DFT results

r2SCAN+D3(BJ) run on monoclinic K2Na2Cu4TeSe3 in Cm finished: formation energy per atom = -0.7 eV per atom